Simulation summary

Compound	Case	Method	Remark	Result
thermal (plasma-free) ALD of Mo on Mo(321), MoCl4 + N2H4 chemistry	doses: 10 Pa for 2 s then 100 Pa for 10 s, with 5 s purges	a mean-field microkinetic model on RPBE//rev-vdW-DF2 (worse than guessing on published processes)	this model missed its lab check; every site acts as a step edge in the model; saturation is unsure, as dense layers rebuild the surface; etching; that may be false, as this functional puts deposition too far uphill; etching may be this functional's error	net Mo atom uptake per ALD cycle at 400 °C -2.3 atoms/nm²
thermal ALD of Mo3Si on Si-terminated Mo3Si(110) using Mo(PF3)6, SiCl4 and H2 in sequence	doses: 10 Pa for 2 s then 100 Pa for 10 s then 100 Pa for 10 s, with 5 s purges	a mean-field microkinetic model on r2SCAN+rVV10//rev-vdW-DF2 (worse than guessing on published processes)	this model missed its lab check; no growth of Mo3Si; that may be false, as this functional puts deposition too far uphill	net Mo atom uptake per ALD cycle at 200 °C 0.00 atoms/nm²; net Si atom uptake per ALD cycle at 200 °C 0.00 atoms/nm²; net Mo atom uptake per ALD cycle at 300 °C 0.00 atoms/nm²; net Si atom uptake per ALD cycle at 300 °C 0.00 atoms/nm²; net Mo atom uptake per ALD cycle at 400 °C 0.00 atoms/nm²; net Si atom uptake per ALD cycle at 400 °C 0.00 atoms/nm²